Computed values

PBE gives a (110)-oriented B2 AlCo surface (8.0 Å film) a work function of 4.86 eV.